Calculated properties

When hexagonal Sc3In (space group P63/mmc) is calculated with PET-OMat-S (machine-learned potential) (remark: without LO-TO splitting), the maximum zone-center phonon frequency (no LO-TO splitting) is 227 cm^-1.
When Sn2Cd3SSe4 (space group Imm2) is calculated with optB86b-vdW (remark: doubtful: it includes the strain energy of another functional's geometry), the formation energy from the elements is -0.5 eV per atom.
When rhombohedral Ir2NiPt2 (space group R-3m, no. 166) is calculated with optB88-vdW, the density of states within about 0.2 eV of the Fermi energy is 1.457 states/eV per atom, the spin polarization near the Fermi level is -17.13 % and the maximum site-projected spin moment is 0.365 Bohr magnetons.
We ran BLYP+SOC on L12 TiCo3 (-2.4% biaxial strain in the (110) plane) and found that its maximum site-projected spin moment is 0.142 Bohr magnetons and its magnitude of the largest atomic orbital magnetic moment is 0.010 Bohr magnetons.
When monoclinic yttrium niobate (space group P2/c, no. 13) is calculated with r2SCAN meta-GGA (remark: without LO-TO splitting), the maximum zone-center phonon frequency (no LO-TO splitting) is 805 cm^-1. Measurements on YNbO4 (M fergusonite (monoclinic), C2/c) find a highest zone-centre phonon of 832 cm⁻¹ (Raman-active modes only, Raman spectroscopy).
We ran r2SCAN meta-GGA on orthorhombic zirconium germanate (space group Cmmm, no. 65) (+3% biaxial strain in the (001) plane) and found that its static dielectric constant ε0 is 28.
We ran DFT-LDA on cubic CaAl3 (space group Fm-3m, no. 225) and found that its mean atomic volume is 19 Å3/atom.
When Cs2SeS2 (space group Cmc21) is calculated with r2SCAN meta-GGA, the orientationally averaged effective hole mass (harmonic average) is 3.227 mₑ.
We ran HSE06 hybrid DFT on trigonal Pd3AgCu2 (space group P-3m1, no. 164) (+2.4% shear strain between [11-20] and [0001]) and found that its density of states within about 0.2 eV of the Fermi energy is 0.318 states/eV per atom, its strain energy per atom is 1.095 meV per atom and its shear stress σs is 1.046 GPa.
We ran vdW-DF3-opt2 on orthorhombic lanthanum diselenide (space group Immm, no. 71) (+0.75% biaxial strain in the (010) plane) and found that its mean atomic volume is 29 Å3/atom.
We ran DFT (PBEsol) on rhombohedral In3AlAs3Bi (space group R3m, no. 160) and found that its c33 is 92.72 GPa, its c44 is 18.97 GPa, its Poisson's ratio (Hill) is 0.318, its longitudinal wave velocity of the polycrystalline aggregate is 3.718 km s⁻¹, its transverse sound velocity vt of the polycrystalline aggregate is 1.921 km s⁻¹ and its Debye temperature from elastic constants is 208.4 K.
We ran HSE06 hybrid DFT on orthorhombic BaCd2S3 (space group Immm, no. 71) and found that its lowest optical-branch frequency at the BZ center (negative for an imaginary mode) is -135.2 cm^-1.